Calculated properties

Within TASK, BaCuScS3 (Cmcm) is found to have a calculated TASK band gap indirectness (E_dir − E_g) of 0.15 eV.
AlZnON (Pca21) was studied in TASK, where its calculated TASK band gap indirectness (E_dir − E_g) equals 0.00 eV.
BeAg2GeS4 (I-4) was studied in TASK, where its calculated TASK band gap indirectness (E_dir − E_g) equals 0.03 eV.
Within TASK, Cu2SiSe3 (Cc) is found to have a calculated TASK band gap indirectness (E_dir − E_g) of 0.00 eV.
GaZn2AgS4 (I-42m) was studied in TASK, where its calculated TASK band gap indirectness (E_dir − E_g) equals 0.00 eV.
Within TASK, diboron trioxide-II is found to have a calculated TASK band gap indirectness (E_dir − E_g) of 0.19 eV.
Within TASK, Cd3Te2S (Imm2) is found to have a calculated TASK band gap indirectness (E_dir − E_g) of 0.00 eV.